DFT results

Sc4O4TeS2 [Amm2], (100) surface | DFT-r2SCAN | surface energy: 0.17 J m⁻²